We ran HSE06-D3(BJ)//r2SCAN+rVV10 on pivalic acid adsorbed on amorphous SiO2 with 4.1 OH/nm² (supercell area of 1.45 nm²) (remark: not checked against measurements; one patch of a glass that a learned potential made; the slab has a lower form) and found that its adsorption energy of the intact molecule, negative when bound is -1.36 eV.